Within HSE06, Sc2Rh6B [Fm-3m, No. 225] is found to have a calculated band gap of 0.00 eV.
Within WC, ZrAu6Al [P4/mmm, No. 123] is found to have a calculated band gap of 0.00 eV.
AsTe2 [P2_1, No. 4] was studied in optB88-vdW, where its calculated band gap equals 0.00 eV.
Within HSE06, CdPbTeO6 [P312, No. 149] (using the CdSnTeO6 cell parameters) is found to have a calculated band gap of 2.61 eV.